First-principles data

amorphous Ga-Zn mixed oxide with a molar Ga-to-Zn ratio of 1:5, Ga atom (bonded to 4 O; 3.09 Å from the defect) at interstitial H (charge -1; as H on metal; nearest metals Zn at 1.6 Å, Ga at 1.7 Å, Ga at 3.1 Å, Zn at 3.2 Å and Zn at 3.4 Å) / LAK on r2SCAN geometries (remark: such values missed their lab check; a learned potential made the glass; usually not the lowest form at this charge) / quadrupole coupling C_Q of ⁷¹Ga 24.1 MHz
single Y atom adsorbed on Cu(111) / r2SCAN+rVV10 / distance to the nearest Cu atom (at its lowest site) 2.58 Å / height above the clean surface's outermost atom (at its lowest site) 2.05 Å / Bader charge (at its lowest site) 1.42 e / magnitude of its Hirshfeld spin moment (at its lowest site) 0.00 μB
a-MgSiO₃, one Ar atom, min.-energy site, 1 cell, d(center–nearest atom) = 2.69 Å in pristine glass, min. contact d(Ar···O) = 2.82 Å / rev-vdW-DF2 on r2SCAN+rVV10 geometries (remark: not checked against measurements; a learned potential made the glass) / solution energy (from the free gas, negative if bound) 0.06 eV
Ta₂AlC (P6₃/mmc), vacancy-assisted Zn migration, on the Al sublattice, in a pair with one Al vacancy / DFT-r2SCAN (remark: this method missed its lab check; diffusion in real samples may be far faster) / activation energy of diffusion with equilibrium vacancies (against bulk Al) 3.67 eV